surface reaction Al(CH3)2ClF(ads) + RuF4(ads) → Ru(CH3)F4(ads) + Al(CH3)ClF(ads) on Al/Ru-terminated RuAl(110) by harmonic transition-state theory on rev-vdW-DF2 (remark: this method missed its lab check on barriers; an adsorbate has partly split; only an estimate, as no saddle converged; further bonds break past the saddle) → log10 of the forward rate constant in s⁻¹ (200 °C, per site at unit coverages) 1.9, log10 of the forward rate constant in s⁻¹ (300 °C, per site at unit coverages) 4.0, log10 of the forward rate constant in s⁻¹ (400 °C, per site at unit coverages) 5.4
reaction Cu(C2H5)* + H* → Cu* + C2H6* on Al/Cu-terminated η2-CuAl(001) (axes b < c < a) by harmonic transition-state theory on r2SCAN+rVV10//rev-vdW-DF2 (remark: the same calculation in rev-vdW-DF2 missed its lab check on barriers; a lower minimum lies just before the saddle) → log10 of the forward rate constant in s⁻¹ (200 °C, per site at unit coverages) 1.9, log10 of the forward rate constant in s⁻¹ (300 °C, per site at unit coverages) 3.9, log10 of the forward rate constant in s⁻¹ (400 °C, per site at unit coverages) 5.4